Task: estimate the LAK on r²SCAN geometries result for an In atom (bonded to 5 O at 2.08 to 2.20 Å) in low-density amorphous InGaZnO4 (5.24 g/cm³) (pristine, quenched model 8) (remark: such values missed their lab check, which had only other elements; a learned potential made the glass).
Answer: quadrupole coupling constant C_Q of ¹¹⁵In 153 MHz

Q: What does LAK on r²SCAN geometries give for an In atom (bonded to 6 O; 3.45 Å from the defect) at interstitial H (charge +1; as a hydroxyl; nearest metals In at 2.4 Å, In at 2.8 Å, In at 2.8 Å, In at 2.9 Å and Ga at 3.0 Å) in amorphous In-Ga-Zn-O (In:Ga:Zn = 4:1:1) (remark: such values missed their lab check, which had only other elements; a learned potential made the glass)?
A: The quadrupole coupling constant C_Q of ¹¹⁵In is -141 MHz.

Q: What does LAK on r²SCAN geometries give for an In atom (bonded to 5 O; 3.42 Å from the defect) at an O vacancy holding one H (charge +1; as H on metal; the missing O was bonded to 4 In; nearest metals In at 2.2 Å, In at 2.2 Å, In at 2.5 Å, In at 3.1 Å and Zn at 3.4 Å) in amorphous In-Ga-Zn-O (In:Ga:Zn = 10:1:1) (remark: such values missed their lab check, which had only other elements; a learned potential made the glass)?
A: The quadrupole coupling constant C_Q of ¹¹⁵In is 396 MHz.

Q: What does LAK on r²SCAN geometries give for an In atom (bonded to 6 O; to 5 O without the defect; 3.70 Å from the defect) at an O vacancy holding two H (charge +2; as one H on metal and a hydroxyl; the missing O was bonded to 4 In; nearest metals In at 1.9 Å, In at 2.2 Å, In at 2.3 Å, In at 2.5 Å and In at 3.7 Å) in In2O3 in the amorphous phase (remark: such values missed their lab check, which had only other elements; a learned potential made the glass)?
A: The quadrupole coupling constant C_Q of ¹¹⁵In is -318 MHz.